First-principles data

An ordered monolayer of the aminosilane C11H19NSi (O-H* + R-SiMe2(NMe2) → O-SiMe2R* + HNMe2, R = benzyl) on SiO₂(101) (α-cristobalite, 4.9 single Si-OH/nm²) (Γ = 2.45 molecules nm⁻², 2/cell) was studied in optB88-vdW on rev-vdW-DF2 geometries (remark: not checked against measurements), where its monolayer formation energy per molecule from the uncoated substrate and the vapor (negative values favorable) equals -1.36 eV.
Within one-shot HSE06 on r2SCAN+rVV10 orbitals and geometries, a free-standing (001) slab of tetragonal (P42/nmc) HfO₂ with 6 cation layers (O exchanged for NH on both surfaces at 2 per 25 Å² each, indexed to lattice parameters 3.6, 3.6 and 5.2 Å) (remark: not checked against measurements; it may have no barrier to the lower form; only metastable) is found to have a surface energy γ (mean of both faces, relative to the crystal and free NH3 and H2O at 0 K) of 2.67 J m⁻², a relative energy (references: monoclinic P21/c bulk, free NH₃ and free H₂O, 0 K) of 862.2 meV per cation and a ΔE per O → NH substitution vs. the bare slab (NH₃ in, H₂O out, negative if favorable) of 1.063 eV.
Within HSE06 on r2SCAN geometries, an In atom (bonded to 5 O; to 4 O without the defect; 3.82 Å from the defect) at interstitial H (charge -1; as H on metal; nearest metals Ga at 1.6 Å, Ga at 2.0 Å, Ga at 2.8 Å, Zn at 3.3 Å and In at 3.4 Å) in amorphous InGaZnO4 of low density (4.75 g/cm³) (remark: such values missed their lab check, which had only other elements; a learned potential made the glass; usually not the lowest form at this charge) is found to have a ¹¹⁵In quadrupole coupling C_Q (eQV_zz/h) of 272 MHz.
the reaction Ru(C6H6)(chd)* + O* → Ru(C6H6)* + cyclo[CH(O)CH2CH2CHCHCH]* on Ru(10-15) (chd: 1,3-cyclohexadiene) was studied in optB88-vdW//rev-vdW-DF2 (remark: this method puts whole depositions too far uphill), where its reaction energy E_rxn, non-interacting separate adsorbates equals -1.03 eV.
SiF₂ adsorption on Si(100)-2×1 with a single H on each atom of every dimer (molecular adsorption, coverage 0.85 nm⁻²) was studied in r2SCAN+rVV10 (remark: at best metastable, as a reacted form is lower in r2SCAN+rVV10), where its d(Si_ads–Si_surf), shortest equals 2.89 Å and its largest adsorption-induced change in Si-F bond length equals 0.009 Å.
the reaction of YCl₂(H₂O)–OY(OH)₂(H₂O) (model compound for Y₂O₃) with HF and the H₃O⁺ ion that cleaves the Y–O linkage in water (via initial addition of the incoming ligand to the metal, 1 M etchant as a preformed complex, 3 added explicit waters) was studied in LC-ωPBE-D3(BJ)/SMD//B3LYP-D4 (remark: this method missed its lab check; the change with temperature is unreliable; the metal has fewer neighbors than in many solids, so may react far more easily than its film; the metal may hold too few waters; ωB97M-V's barriers on metals are below measured ones; forms with a further bridge, which can be much lower, were left out), where its log10 k (Eyring, per bond, k in s⁻¹, 80 °C, 1 M preassociated etchant) equals 4.1.
An inhibitor layer of ethanol (bound by EtOH → C2H5O* + ½ H2) on bare Mo(110) slab (lateral cell area: 1.54 nm²) was studied in optB88-vdW//r2SCAN+rVV10 (remark: r2SCAN+rVV10 missed its lab check on layers' densities and losses), where its reaction energy per molecule for raising the grafting density from 0 to 0.7 nm⁻² equals -1.95 eV, its reaction energy per molecule for raising the grafting density from 0.7 to 1.3 nm⁻² equals -1.86 eV, its reaction energy per molecule for raising the grafting density from 1.3 to 2.6 nm⁻² equals -1.92 eV, its reaction energy per molecule for raising the grafting density from 2.6 to 3.3 nm⁻² equals -1.83 eV, its reaction energy per molecule for raising the grafting density from 3.3 to 4.6 nm⁻² equals -1.73 eV and its reaction energy per molecule for raising the grafting density from 4.6 to 5.2 nm⁻² equals -1.22 eV.
Ag at the Σ5 [001] symmetric tilt grain boundary with (210) boundary plane in fcc Cu (solute in place of Cu, solute density per area 3.5 nm⁻²) was studied in r2SCAN + Landauer transport (remark: this method missed its lab check on pure metals' clean boundaries), where its change in specific resistance relative to the clean grain boundary equals 0.049 fΩ m², its specific resistance equals 0.191 fΩ m², its average probability of electron reflection equals 18.1 % and its G/A (Landauer) equals 0.9478 ×10¹⁵ S/m².
Within HISS, a Nb substitutional on Si in β-N₄Si₃ (total magnetic moment 1 μB for q = 0 and 2 μB for q = -1) (remark: such barriers missed their lab check, and real ones can be far lower) is found to have an activation barrier for capture of an electron at charge 0, Marcus model of 0.57 eV.
The reaction O-AlMe(OiPr)* + H2O → O-Al(OH)(OiPr)* + CH4 (co-reactant's ligand exchange; following O-H* + AlMe2(OiPr) → O-AlMe(OiPr)* + CH4; the grafted Al is bonded to one O and one OH of the surface) on OH-terminated α-Al₂O₃(0001) with a bridging-OH coverage of 15.3 per nm² (1.37 nm² slab cell) was studied in transition-state theory on HSE06-D3(BJ)//r2SCAN+rVV10 (remark: r2SCAN+rVV10 missed its lab check on barriers), where its base-10 logarithm of the per-site rate (s⁻¹, per free site) of barrier crossing from the gas at 1 Torr and 100 °C equals 1.3, its base-10 logarithm of the per-site rate (s⁻¹, per free site) of barrier crossing from the gas at 1 Torr and 200 °C equals 1.4, its base-10 logarithm of the per-site rate (s⁻¹, per free site) of barrier crossing from the gas at 1 Torr and 300 °C equals 1.4, its base-10 logarithm of the per-site rate (s⁻¹, per free site) of barrier crossing from the gas at 1 Torr and 400 °C equals 1.5, its log10 k (s⁻¹) for barrier crossing from the adsorbed state, 100 °C equals 2.6 and its log10 k (s⁻¹) for barrier crossing from the adsorbed state, 200 °C equals 4.7.
Within DD-PBE0 on HSE06 geometries, a defect pair of interstitial F and a B substitutional on C in 4H-CSi (P6₃mc) (4H polytype, charge +1, spin 1/2, on the quasi-cubic site of C, about Cs symmetry, nucleus: Si with 3 C at 1.87 to 1.90 Å and 1 B at 1.92 Å, 1.92 Å from the atom with the most spin, mean of 2 alike) (remark: the isotropic part lacks core polarization) is found to have a ²⁹Si isotropic hyperfine coupling constant of 11.7 MHz and a ²⁹Si dipolar hyperfine coupling T (A∥ = a_iso + 2T) of -3.05 MHz.
Within HSE06+D3(BJ), a near-interface O dangling bond back-bonded to two Hf for amorphous HfO₂ on monolayer WS₂ (in the amorphous HfO₂, 1.2 Å away from interface 1) (remark: one site in one model; shallow levels aren't counted) is found to have an energetically favored charge state across the whole bandgap of monolayer (ML) WS₂ of -1 e.